DFT results

compound	case	functional	remark	common logarithm of the limiting high-pressure reaction probability per collision at 100 °C	common logarithm of the limiting high-pressure reaction probability per collision at 200 °C	common logarithm of the limiting high-pressure reaction probability per collision at 300 °C	common logarithm of the limiting high-pressure reaction probability per collision at 400 °C
the gas-phase abstraction RhH(PF3)4 + Cl → Rh(PF3)4 + HCl	-	transition-state theory with Eckart tunneling on ωB97M-V//ωB97X-D3(BJ)	not checked against measurements; in ωB97M-V at 300 °C it's limited by collisions, so only an upper bound; overstated, as the saddle lies below the reactants	0.0	0.0	0.0	0.0
formation of Pt(C2H5)I(PF3)3 from Pt(PF3)3 and CH3CH2I by gas-phase oxidative addition	-	transition-state theory with Eckart tunneling on ωB97M-V//ωB97X-D3(BJ)	this method missed its lab check on rates; may be far slower at low pressure; backside and radical paths weren't searched	-20.9	-17.7	-15.6	-14.1
gas-phase ligand exchange (hfac)Ir(CO)2 + HI → IrI(CO)2 + hfacH	Hhfac: hexafluoroacetylacetone (enol), hfac: hexafluoroacetylacetonate	transition-state theory with Eckart tunneling on ωB97M-V//ωB97X-D3(BJ)	this method missed its lab check on rates; a far lower saddle may exist	-9.3	-8.3	-7.6	-7.2
vapor-phase ligand metathesis of SiH(CH3)3 with SiCl(CH3)3 giving SiHCl(CH3)2 and Si(CH3)4	-	transition-state theory with Eckart tunneling on ωB97M-V//ωB97X-D3(BJ)	not checked against measurements	-37.2	-30.6	-26.3	-23.3